1. IrPd2Se2 (No. 72), Mössbauer signal from 193Ir nuclei: DFT-r2SCAN quadrupole splitting (Ir) 1.43 mm/s, field gradient Vzz (Ir) 9.16 ×10²¹ V/m², field gradient's asymmetry (Ir) 0.28
2. CuRuO5As (No. 2), Mössbauer signal from 99Ru nuclei: DFT-r2SCAN mean isomer shift against Ru metal -0.57 mm/s
3. GaInN2 (No. 26), N_i, assuming phase equilibrium with the bulk decomposition products: r²SCAN with HSE06 band edges formation energy with Fermi level at valence band top (charge +3) 1.34 eV
4. MnAg3Br2Cl6 (No. 2): r²SCAN+U+rVV10 states at the Fermi level per eV per atom of its element (Ag 4d) 0.46, states at the Fermi level per eV per atom of its element (Mn 3d) 0.063, states at the Fermi level per eV per atom of its element (Br 4p) 0.65, states at the Fermi level per eV per atom of its element (Cl 3p) 0.22
5. ErSb(100) (Fm-3m)/SiO2(001) (I-42d) junction: r²SCAN+rVV10 (remark: this method failed a lab check: work of separation) work of separation 0.50 J/m²
6. Sr6GeN2 (No. 12): r²SCAN+rVV10 formation energy -0.62 eV/atom
7. Ag2RbTeCl8 (No. 2): r²SCAN+rVV10 shifted to the HSE06 gap refractive index at long wavelengths 5.48
8. Pd5Ni4 (No. 139): r²SCAN with spin–orbit coupling magnetic anisotropy constant 0.46 MJ/m³, magnetic anisotropy energy 0.085 meV per magnetic atom, magnetic anisotropy field 2.3 T, magnetic hardness parameter 1.51, bound on the energy product 50 kJ/m³
9. Al5W (No. 182), holes in the valence band: HSE06 with spin–orbit coupling Seebeck coefficient at 300 K (doping 1e+20 per cm³) 1 μV/K, Seebeck coefficient at 300 K (doping 1e+21 per cm³) 1 μV/K
10. HgCu2O (No. 141): DFT-r2SCAN quadrupole coupling size (Hg) 74.3 MHz, highest NQR line (Hg) 37.2 MHz
11. PdHgLiF6 (No. 102): DFT-r2SCAN field gradient Vzz (Hg) -16.1 ×10²¹ V/m², field gradient's asymmetry (Hg) 0.88
12. Sc3Au2Hg3 (P-62m): DFT-r2SCAN quadrupole coupling size (Au) 138 MHz, highest NQR line (Au) 68.9 MHz, field gradient Vzz (Hg) -22.9 ×10²¹ V/m², field gradient's asymmetry (Hg) 0.97, quadrupole coupling size (Hg) 214 MHz, highest NQR line (Hg) 123 MHz